First-principles data

* Cd3Zn3TeS3Se2 (Cm), neutral Se self-interstitial, 36-atom supercell, elemental reference states: DFT-HSE06 (remark: doubtful: it includes the strain energy of another functional's geometry) E_form 1.8 eV
* MgCd5ZnTe7 (R3m), neutral Te monovacancy (site 7 of 7), 42-atom supercell, elemental reference states: optPBE-vdW (remark: doubtful: it includes the strain energy of another functional's geometry) E_form 2.0 eV